amorphous InGaZnO4, Ga atom (bonded to 4 O; 2.84 Å from the defect) at an O vacancy (charge 0; the missing O was bonded to 1 In and 2 Zn; nearest metals Zn at 1.9 Å, In at 1.9 Å, Zn at 2.3 Å, Ga at 2.8 Å and Ga at 3.0 Å); HSE06 on r2SCAN geometries (remark: such values missed their lab check; a learned potential made the glass); ⁷¹Ga quadrupole coupling constant (C_Q) 17.6 MHz